Calculated properties

monoclinic HfO2 in P21/c, N on O's site next to Si on Hf's site, charge -1, on the O site with 4 Hf at 2.14 to 2.25 Å, atom: N with 1 Si at 1.76 Å and 3 Hf at 2.22 to 2.30 Å, part of the defect
functional: PBEsol ΔSCF on r²SCAN geometries
remark: such values missed their lab check
N 1s XPS chemical shift vs. N on the O site (q = -1): 0.63 eV

SiO₂(101) (α-cristobalite, single SiOH: 4.9 nm⁻²), N atom (in C7H15N2, which has no bond to the surface; bonded to H and 2 C; donating an H bond to O; one of 2 alike) of reacted N,N'-dimethyl-2,4-pentanediimine (enamine) (turned into C7H15N2 (with H from the slab, with no bond to the surface)), coverage 0.61 per nm²
functional: r²SCAN ΔSCF on r²SCAN+rVV10 geometries
remark: not checked against measurements; other products may be lower
core-level N 1s binding-energy shift (relative to N bonded to H and 2 C in gaseous Hnacnac): 0.78 eV
initial-state part of the N 1s shift (relative to N bonded to H and 2 C in gaseous Hnacnac): 1.64 eV
final-state (screening) part of the N 1s shift (relative to N bonded to H and 2 C in gaseous Hnacnac): -0.86 eV